First-principles data

Crystal; Symmetry; Theory; E_f [eV per atom]; experimental value
infinite-layer NiLaO2; -; DFT (r2SCAN); -2.5; -
tetragonal NbSiAs; P4/nmm, tetragonal; DFT (r2SCAN); -0.6; -
Li2PbSn2; P4/mmm; DFT (r2SCAN); -0.2; -
monoclinic VO4Cl; P21, monoclinic; r2SCAN+rVV10; -1.3; -
chalcopyrite lithium gallium ditelluride; -; DFT (r2SCAN); -0.7; -
orthorhombic neodymium osmium rhodium boride NdOsRhB2; Fdd2, orthorhombic; DFT (r2SCAN); -0.7; -
rhombohedral NbBa2SbO6; R3, rhombohedral; DFT (PBE); -2.5; -
monoclinic sodium orthotantalate; C2/m, monoclinic; DFT (r2SCAN); -2.5; -
hexagonal lutetium monotelluride; P-6m2, hexagonal; r2SCAN+rVV10; -1.3; -
tetragonal bismuth thorium telluride BiThTe; P4/nmm, tetragonal; rev-vdW-DF2; -0.9; -
hexagonal La-Pd-In compound La3PdIn5; P-62m, hexagonal; DFT (r2SCAN); -0.7; -
monoclinic aluminum titanium sulfide AlTi3S6; C2/m, monoclinic; DFT (r2SCAN); -1.5; -
orthorhombic Sr-Mg-Ag compound SrMg2Ag; Cmcm, orthorhombic; DFT (r2SCAN); -0.2; -
tetragonal cadmium indium telluride CdInTe2; I-42m, tetragonal; r2SCAN+rVV10; -0.3; -
orthorhombic potassium iodate; Pna21, orthorhombic; r2SCAN+rVV10; -1.0; KIO3 (P1): formation enthalpy = -1.0554 eV/atom (298 K)
tetragonal TcW4SiB2; I4/mcm, tetragonal; DFT (r2SCAN); -0.3; -
orthorhombic Ni-Hg-In compound NiHgIn4; Cmmm, orthorhombic; DFT (PBEsol); 0.0; -
cubic cesium thallium indium fluoride Cs2TlInF6; Fm-3m, cubic; DFT (r2SCAN); -2.8; -
tetragonal Rh-Cu-Al compound RhCuAl2; P4/mmm, tetragonal; DFT (r2SCAN); -0.7; -
cubic barium ruthenium hydride Ba2RuH6; Fm-3m, cubic; DFT (r2SCAN); -0.7; -
Cs2PoSe3; Cm; r2SCAN+rVV10; -0.9; -
rhombohedral Mg2NaKH3F3; R32, rhombohedral; DFT (r2SCAN); -1.9; -
tetragonal barium zirconium niobium oxide Ba2ZrNb4O9; P4/mmm, tetragonal; DFT (r2SCAN); -3.0; -
tetragonal platinum thallium phosphide Pt5TlP; P4/mmm, tetragonal; DFT (r2SCAN); -0.3; -
monoclinic Zn3AsBr3; Pm, monoclinic; r2SCAN+rVV10; -0.7; -
orthorhombic barium gallium telluride BaGa2Te4; Cccm, orthorhombic; r2SCAN+rVV10; -0.9; -
AlB4O6N; P63mc; DFT (r2SCAN); -2.6; -
tetragonal tantalum nickel silicide Ta4NiSi; P4/nbm, tetragonal; DFT (LDA); -0.5; -
NaTl2ScBr6; Fm-3m; DFT (r2SCAN); -1.5; -
tetragonal Tm-Ir-Hg compound Tm4IrHg3; P4/mmm, tetragonal; DFT (r2SCAN); -0.7; -
tetragonal titanium molybdenum boride Ti2MoB2; P4/mbm, tetragonal; DFT (r2SCAN); -0.7; -
monoclinic GaNaI3Br; P21/c, monoclinic; r2SCAN+rVV10; -1.0; -